Within GGA-PBE, a neutral Ag vacancy in ScAg2Al [Fm-3m] (32-atom cell, from the pure elements) (remark: doubtful: it includes the strain energy of another functional's geometry) is found to have a formation energy of 0.6 eV. Within r²SCAN, a neutral In vacancy (site 2 of 3) in ScInN2 [P3m1] (36-atom cell) is found to have a mean outward shift of the defect site's first shell of neighbours of 0.127 Å and a largest shift of a host atom of 0.131 Å. A sheet of WSTe [No. 186] (thickness of 3 layers) was studied in PBE+D3(BJ), where its mean distance to the nearest neighbour equals 2.522 Å, its height between the outermost atoms equals 16.32 Å and its mean spacing of the layers equals 6.457 Å. Within r²SCAN, Pd4Si3Ge [No. 6] (remark: doubtful: it includes the strain energy of another functional's geometry) is found to have a formation energy of -0.5 eV per atom. Cr2VAs2I2 [No. 12] was studied in GGA-PBEsol, where its density of states within about 0.2 eV of the Fermi level equals 0.402 states/eV per atom, its spin polarisation near the Fermi level equals 45.46 % and its largest spin moment on one atom equals 2.925 μB. Within GGA-PBE, ScAlAs2 [No. 166] is found to have a volume of 20 Å³ per atom. Within r²SCAN, a sheet of Ge2SbAlSe5 [No. 156] (1-layer) (remark: doubtful) is found to have an ionization potential of 5.8 eV. Within HSE, TiCrSe2 [No. 164] is found to have a net magnetic moment of 1.0 μB per atom.